## tetragonal SnScTe (P4/nmm), -1% (001) biaxial strain
DFT-r2SCAN results
density of states within about 0.2 eV of the Fermi energy: 0.431 states/eV per atom
E(ε) − E(0): 2.545 meV/atom
average in-plane stress (σ_xx + σ_yy)/2 (tensile > 0): -1.715 GPa

## tetragonal Ti₄N₅ (I4/m)
AM05 results
density of states within about 0.2 eV of the Fermi energy: 0.232 states/eV per atom

## orthorhombic Pd₂Nb₅Hf (Immm)
DFT-r2SCAN results
density of states within about 0.2 eV of the Fermi energy: 1.008 states/eV per atom

## orthorhombic PdIrGeSi (Pmn2₁)
BEEF-vdW results
density of states within about 0.2 eV of the Fermi energy: 0.249 states/eV per atom

## hexagonal Ni₃La₂Ge (P6̄m2)
DFT-HSE06 results
density of states within about 0.2 eV of the Fermi energy: 0.450 states/eV per atom

## GaSb3Se4Te2 (R3m), +1.6% biaxial strain in the (0001) plane, other dimensions held
optB88-vdW results
density of states within about 0.2 eV of the Fermi energy: 0.093 states/eV per atom
E(ε) − E(0): 4.233 meV/atom
average in-plane stress (σ_xx + σ_yy)/2 (tensile > 0): 1.474 GPa

## LaPt4Zn (Cmmm)
DFT-r2SCAN results
density of states within about 0.2 eV of the Fermi energy: 0.390 states/eV per atom

## tetragonal ordered Ba₀.₅Sr₀.₅TaO₃ (P4/mmm)
DFT (LDA) results
density of states within about 0.2 eV of the Fermi energy: 0.230 states/eV per atom

## tetragonal Ga₄PtZn₃ (P4/mmm)
r2SCAN+SOC results
density of states within about 0.2 eV of the Fermi energy: 0.344 states/eV per atom

## cubic GaMn₂Cr (Fm3̄m), +2.4% biaxial strain parallel to (001), zero out-of-plane strain
DFT (LDA) results
density of states within about 0.2 eV of the Fermi energy: 1.116 states/eV per atom
Fermi-surface average of v_F: 2.315 10⁵ m/s
spin polarisation near the Fermi level: -41.46 %
largest on-site spin moment: 3.130 μB

## Sc2MgZn (P4/mmm), on the lattice of Sc2AgZn
vdW-DF3-opt1 results
density of states within about 0.2 eV of the Fermi energy: 1.105 states/eV per atom
Fermi-surface average of v_F: 2.109 10⁵ m/s

## W2Cu3Zn (P4/mmm), on the lattice of W2Ir3Zn
DFT (LDA) results
density of states within about 0.2 eV of the Fermi energy: 0.435 states/eV per atom